Calculated properties

1. Pt₃Ni₅ intermetallic in No. 123, (110) slab, 5.6 Å slab: HSE06 net magnetic moment 0.77 μB per atom